Computed values

baddeleyite (zirconium dioxide), Ta_Zr-Y_Zr pair, charge +1, spin 1/2, about C1 symmetry, nucleus: O with 3 Zr at 2.07 to 2.18 Å, 2.68 Å from the atom with the most spin by HSE -> ¹⁷O isotropic hyperfine coupling constant -9.87 MHz, ¹⁷O dipolar hyperfine coupling T (A∥ = a_iso + 2T) -10.4 MHz, nuclear quadrupole coupling constant of ¹⁷O 0.93 MHz, ηQ 0.84, ∫(ρ↑ − ρ↓) dV over the atom's Voronoi cell 0.060 electrons, atomic s spin population ρs (PAW sphere) 0.002 electrons
m-hafnia, La_Hf-Cuᵢ pair, charge +1, spin 1/2, about C1 symmetry, nucleus: O with 1 Cu at 1.91 Å and 3 Hf at 2.13 to 2.20 Å, 1.91 Å from the atom with the most spin by PBEsol on HSE06 geometries -> ¹⁷O isotropic hyperfine coupling constant -27.4 MHz, ¹⁷O dipolar hyperfine coupling T (A∥ = a_iso + 2T) -19.7 MHz, nuclear quadrupole coupling constant of ¹⁷O -3.61 MHz, ∫(ρ↑ − ρ↓) dV over the atom's Voronoi cell 0.117 electrons